Computed values

formula & space group & case & method & result \\
\hline
CdHg2S2Se & Imm2 & - & hybrid DFT (HSE06) & calculated min. direct gap 0.69 eV; calculated energy gap including spin-orbit interaction 0.65 eV; ρ 6.75 g/cm³; decomposition energy ΔEd (compound minus competing phases) 20 meV atom⁻¹ \\
Pt3Rh6Se16(001) slab & P2/m & another cut & r2SCAN+rVV10 & surface energy σ 0.47 J m⁻² \\
B3C2N5 & P3m1 & scheme: MBD-FI, parts: layers & HSE06+MBD-FI (on r2SCAN+rVV10's structures, with its gain from restacking) & interlayer binding energy (HSE06+MBD-FI) 77.0 meV/Å^2 \\
LaAl2 & P6/mmm & vacancy: Al & r2SCAN, with the LDA for the positron, unrelaxed & aluminum vacancy positron lifetime 260 ps \\
Al2LiMg15Te18 & P-1 & substitutional Na on the Mg site & r2SCAN, against HSE06's band edges & donor depth below Ec 1.05 eV; depth of the defect's deepest level from the nearer band edge 1.05 eV; acceptor level above the VBM 1.34 eV \\
Al3In2La3O12 & Ia-3d & - & hybrid DFT (HSE06) & calculated min. direct gap 5.25 eV; calculated energy gap including spin-orbit interaction 5.24 eV \\
Ge3RhRu2 & P2_12_12_1 & - & DFT (r2SCAN) & rigidity modulus 67 GPa; elastic modulus 177 GPa \\
Ca2GeMgS4 & P3m1 & - & DFT (r2SCAN) & rigidity modulus 35 GPa; elastic modulus 87 GPa \\
Mn5O24P6Ti & P1 & - & r2SCAN+U & ΔEf -2.42 eV per atom \\
TaIr4Ge & Cm & (001) surface & DFT (r2SCAN) & surface energy σ 0.64 J m⁻² \\
Ag3As3Ga2O12(100) slab & Ia-3d & - & DFT (r2SCAN) & surface energy σ 0.86 J m⁻² \\
Ba5Ho8Mn4O21 & I4/m & - & r2SCAN+U & bulk modulus B0 128 GPa \\
Fe4Ge5Mn6Si & P1 & - & DFT (r2SCAN) & ρ 7.36 g/cm³; decomposition energy ΔEd (compound minus competing phases) 42 meV atom⁻¹; cohesive energy 4.03 eV per atom; DOS at the Fermi level 0.44 per eV per atom \\
CsBa3O(N3)2F3 & C2/m & - & hybrid DFT (HSE06) & calculated min. direct gap 4.10 eV \\
D019 Ir3W(10-13) slab & - & - & DFT (r2SCAN) & WF 4.92 eV \\
olivine-type CaGaO4Y & Pnma & - & hybrid DFT (HSE06) & calculated min. direct gap 5.38 eV \\